crystal	space group	case	theory	remark	result
Pb2TiSnO6	P4mm	-3.6% uniaxial strain along [001]	MACE-MPA-0 (machine-learned potential)	-	volume 13.6 Å³/atom
hexagonal Cs2SnPCl	No. 187	-	LDA	doubtful: it includes the strain energy of another functional's geometry	energy of formation -0.81 eV/atom